DFT-r2SCAN gives In and La on each other's sites in LaInOSe2 (space group Aem2) (charge: 0) a formation energy of a close antisite pair of 2.87 eV.

DFT-r2SCAN gives the (33-1) surface of MgZn2Se3 (space group Cc) (ending in MgZn2Se3 over MgZn2Se3) an average surface energy of 0.45 J/m2 and an isotropic part of the mean tensile surface stress of 0.3 N/m.

r2SCAN+rVV10 gives a neutral missing vanadium atom in 1T-vanadium(IV) selenide (space group P-3m1) (at the V-rich extreme) a defect formation enthalpy ΔHf of 3.75 eV.

r2SCAN with HSE06 band edges gives a nitrogen atom occupying a sulfur lattice site in monoclinic ZnP2S6 (space group C2/c) (8f lattice site located at 0.15, 0.44, 0.58) (remark: further charges may be stable) a 0–0 transition energy for electron capture starting from charge state 0 of 2.24 eV, a reorganization energy for electron capture by the q = 0 defect of 0.62 eV, a mean phonon energy ħω for electron capture at q = 0 of 42 meV, a lower bound on the Huang–Rhys factor S for electron capture in charge state 0 of 14.9, a classical barrier for electron capture by multiphonon emission at a center of charge 0 of 1.06 eV and a luminescence peak if a centre of charge 0 captures an electron radiatively of 1.62 eV.

r2SCAN+U predicts that trigonal CsFe3(SeO3)2F6(10-12) (space group P-3m1) (F-terminated, with O beneath) has a magnetization integrated within the sphere around each topmost Fe atom of 3.94 μ_B.

DFT-r2SCAN predicts that a neutral missing nitrogen atom in orthorhombic Sr2BN2F (space group Pnma) (4c site (0.32, 0.25, 0.73), under N-rich conditions) has a defect formation enthalpy ΔHf of 3.97 eV.

r2SCAN+rVV10 with HSE06 band edges gives a missing sodium atom in orthorhombic K3Na2SnP3 (space group Cmce) (8d (0.08, 0, 0), at the defect's most favourable chemical potentials) (remark: further charges may be stable) a defect formation energy at the valence band maximum (q = 0) of 1.25 eV and a defect formation energy at the valence band maximum (q = -1) of 1.85 eV.

DD-RSH-CAM gives a native magnesium interstitial in orthorhombic Mg3ZnO4 (space group Cmmm) (remark: further charges may be stable) a (+2/+1) CTL above the VBM of 5.92 eV, a (+2/+1) CTL below the CBM of 1.22 eV, a (+1/0) CTL above the VBM of 6.54 eV and a (+1/0) CTL below the CBM of 0.61 eV.